Simulation summary

When the reaction Ru(CO)2* → Ru(CO)* + CO* on Al-terminated RuAl(100) is calculated with optB88-vdW//rev-vdW-DF2 (remark: this method puts whole depositions too far uphill), the reaction energy with each species adsorbed separately is 1.36 eV.